First-principles data

At the optB88-vdW//rev-vdW-DF2 level, the reaction Ti(CH3)Cl3(g) + Al(CH3)3(g) → TiAl(s) + 1/2 C2H6(g) + 3 CH3Cl(g) (remark: this method missed its lab check, putting depositions too far uphill) shows a ZPE-uncorrected reaction energy (electronic energies only) of 3.34 eV, a Gibbs reaction energy at 200 °C, all gases at 1 bar each of 2.96 eV, a Gibbs reaction energy at 300 °C, all gases at 1 bar each of 2.86 eV and a Gibbs reaction energy at 400 °C, all gases at 1 bar each of 2.77 eV.
According to RPBE//rev-vdW-DF2, the reaction Rh(CH2CHCHCH2)Cp(g) + 47/2 O3(g) → Rh(s) + 9 CO2(g) + 47/2 O2(g) + 11/2 H2O(g) (remark: this method missed its lab check, putting depositions too far uphill) has a ZPE-uncorrected reaction energy (electronic energies only) of -83.87 eV, a Gibbs reaction energy at 200 °C, all gases at 1 bar each of -92.69 eV, a Gibbs reaction energy at 300 °C, all gases at 1 bar each of -94.64 eV and a Gibbs reaction energy at 400 °C, all gases at 1 bar each of -96.53 eV.
At the optB88-vdW//rev-vdW-DF2 level, the reaction MoH2Cp2(g) + 5 HCHO(g) → Mo(s) + 5 C2H2(g) + 5 CO(g) + 6 H2(g) (remark: this method missed its lab check, putting depositions too far uphill) shows a ZPE-uncorrected reaction energy (electronic energies only) of 12.21 eV, a Gibbs reaction energy at 200 °C, all gases at 1 bar each of 3.94 eV, a Gibbs reaction energy at 300 °C, all gases at 1 bar each of 2.49 eV and a Gibbs reaction energy at 400 °C, all gases at 1 bar each of 1.03 eV.
According to r2SCAN+rVV10//rev-vdW-DF2, the reaction Ru(EtCp)(dmpd)(g) + 14 NH3(g) → Ru(s) + 14 HCN(g) + 24 H2(g) (dmpd: 2,4-dimethylpentadienyl) (remark: this method missed its lab check, putting depositions too far uphill) has a ZPE-uncorrected reaction energy (electronic energies only) of 34.41 eV, a Gibbs reaction energy at 200 °C, all gases at 1 bar each of 14.12 eV, a Gibbs reaction energy at 300 °C, all gases at 1 bar each of 11.04 eV and a Gibbs reaction energy at 400 °C, all gases at 1 bar each of 7.90 eV.
According to rev-vdW-DF2, the reaction IrCp(CO)2(g) + 25/2 O3(g) → Ir(s) + 5 CO2(g) + 2 CO(g) + 25/2 O2(g) + 5/2 H2O(g) (remark: this method missed its lab check, putting depositions too far uphill) has a ZPE-uncorrected reaction energy (electronic energies only) of -41.64 eV, a Gibbs reaction energy at 200 °C, all gases at 1 bar each of -47.30 eV, a Gibbs reaction energy at 300 °C, all gases at 1 bar each of -48.51 eV and a Gibbs reaction energy at 400 °C, all gases at 1 bar each of -49.69 eV.
At the rev-vdW-DF2 level, the reaction Ni(PF₃)₄(g) + 6 SiH₂Cl₂(g) → NiSi₂(s) + 4 SiHCl₃(g) + 4 PF₃(g) + 4 H₂(g), per Ni(PF₃)₄ consumed (remark: this method missed its lab check, putting depositions too far uphill) shows a ZPE-uncorrected reaction energy (electronic energies only) of 0.34 eV, a Gibbs reaction energy at 200 °C, all gases at 1 bar each of -3.00 eV, a Gibbs reaction energy at 300 °C, all gases at 1 bar each of -3.60 eV and a Gibbs reaction energy at 400 °C, all gases at 1 bar each of -4.21 eV.
According to rev-vdW-DF2, the reaction NbCl5(g) + 2 SiCl4(g) + 13/2 H2(g) → NbSi2(s) + 13 HCl(g) (remark: this method missed its lab check, putting depositions too far uphill) has a ZPE-uncorrected reaction energy (electronic energies only) of 7.81 eV, a Gibbs reaction energy at 200 °C, all gases at 1 bar each of 5.20 eV, a Gibbs reaction energy at 300 °C, all gases at 1 bar each of 4.65 eV and a Gibbs reaction energy at 400 °C, all gases at 1 bar each of 4.11 eV.
At the r2SCAN+rVV10//rev-vdW-DF2 level, the reaction 1/2 Co2(CO)8(g) + Si2H6(g) → CoSi2(s) + 4 CO(g) + 3 H2(g) (remark: this method missed its lab check, putting depositions too far uphill) shows a ZPE-uncorrected reaction energy (electronic energies only) of 1.44 eV, a Gibbs reaction energy at 200 °C, all gases at 1 bar each of -2.18 eV, a Gibbs reaction energy at 300 °C, all gases at 1 bar each of -2.87 eV and a Gibbs reaction energy at 400 °C, all gases at 1 bar each of -3.55 eV.